First-principles data

Q: What does r2SCAN with HSE06 band edges give for La replacing Sr in Bi2SrO6 (#162) (atomic chemical potentials pinned by the products of host decomposition) (remark: further charges may be stable)?
A: The defect formation enthalpy with the Fermi energy at midgap is -0.87 eV.

Q: What does r2SCAN meta-GGA give for the (20-1) surface of Bi2P4O13 (C2/c) (ending in O over O and 2 O, from the bulk band edges)?
A: The E_vac − E_CBM is 3.36 eV.